Pd<sub>5</sub>MoTe in P4/mmm, no. 123 was studied in r2SCAN meta-GGA, where its mass density equals 10.36 g/cc, its formation energy ΔE<sub>cp</sub> relative to the most competing phases equals 137 meV per atom, its E<sub>coh</sub> equals 4.12 eV/atom and its N(E<sub>F</sub>) equals 0.84 per eV per atom.
Within r²SCAN+rVV10, ZnSbP in Pna2<sub>1</sub>, no. 33 (nonmagnetic calculation) is found to have a mass density of 4.84 g/cc and an E<sub>coh</sub> of 2.81 eV/atom.
Within r²SCAN+rVV10, CoO<sub>2</sub>H in Pmn2<sub>1</sub>, no. 31 is found to have a mass density of 5.65 g/cc, a formation energy ΔE<sub>cp</sub> relative to the most competing phases of 12 meV per atom and an E<sub>coh</sub> of 4.54 eV/atom. Experimentally, CoO2H (NaHF2 type, R-3m) has a density of 4.92 g/cm³ (X-ray density, X-ray powder diffraction).
Within r²SCAN+rVV10, NbAsO<sub>3</sub> in C2/c, no. 15 is found to have a mass density of 5.11 g/cc, a formation energy ΔE<sub>cp</sub> relative to the most competing phases of 82 meV per atom and an E<sub>coh</sub> of 5.86 eV/atom.